DFT results

| compound | symmetry | system | method | remark | ²⁷Al isotropic hyperfine coupling constant [MHz] | b(²⁷Al) = (A∥ − A_iso)/2 [MHz] |
|---|---|---|---|---|---|---|
| alpha-Al2O3 | R-3c | Ga on Al's site next to Mg on Al's site, charge +1, spin 1, about C1 symmetry, nucleus: Al with 6 O at 1.82 to 1.99 Å, 6.59 Å from the atom with the most spin | PBEsol on HSE06 geometries | the isotropic part lacks core polarization | -7.65 | 0.19 |
| wurtzite AlN | P63mc | Zr on Al's site, charge -1, spin 1, about C3v symmetry, nucleus: Al with 4 N at 1.89 to 1.92 Å, 4.58 Å from the atom with the most spin | PBEsol on HSE06 geometries | the isotropic part lacks core polarization | -1.42 | -0.22 |